{"formula": "Ga5PAs4", "sg": "I-4m2", "xc": "DFT (r2SCAN)", "density [g/cm³]": 5.076, "mean distance to the closest neighbouring atom [Å]": 2.429, "lattice parameter a [Å]": 3.979, "cell parameter along the c axis [Å]": 28.07, "average of the 4 shortest interatomic distances from the Ga site [Å]": 2.435}
{"formula": "Ta2W2Nb", "sg": "I4mm, tetragonal", "xc": "DFT (r2SCAN)", "density [g/cm³]": 16.04, "mean distance to the closest neighbouring atom [Å]": 2.780, "lattice parameter a [Å]": 3.238, "cell parameter along the c axis [Å]": 16.24, "average of the 8 shortest interatomic distances from the Nb site [Å]": 2.824}
{"formula": "SnGeSSe3", "sg": "Pm, monoclinic", "xc": "r²SCAN+D3(BJ)", "density [g/cm³]": 5.347, "mean distance to the closest neighbouring atom [Å]": 2.538, "lattice parameter a [Å]": 6.362, "lattice parameter b [Å]": 3.671, "cell parameter along the c axis [Å]": 12.24, "lattice parameter β (conventional cell) [deg]": 90.28}
{"formula": "ThSi2-type BaGe2", "sg": "I41/amd", "xc": "DFT (r2SCAN)", "density [g/cm³]": 5.543, "mean distance to the closest neighbouring atom [Å]": 2.775, "lattice parameter a [Å]": 4.797, "cell parameter along the c axis [Å]": 14.71, "average of the 3 shortest interatomic distances from the Ge site [Å]": 2.613, "experiment": "density = 5.6 g/cm³ (alpha-ThSi2 type, high-pressure phase, measured density), a = 4.755, c = 14.73 Å (alpha-ThSi2 type, high-pressure phase, X-ray diffraction)"}